Computed values

formula	space group	theory	B0 [GPa]
orthorhombic intermetallic Ca4PtCu3	No. 25	r2SCAN	46